Calculated properties

Q: What does ωB97M-V/SMD//B3LYP-D4 give for the first intermediate in the aqueous cleavage of the B-O bond of B(OH)2-OPO(OH)2 (a cluster model of borophosphosilicate glass) by H3PO4 (3 further explicit waters, etchant at 1 mol/L, associative path; at this point: adduct)?
A: The Wiberg bond index of the B–O bond to the leaving group is 0.74, the central B atomic charge (IAO) is 0.91 e and the IAO charge on the leaving O is -0.85 e.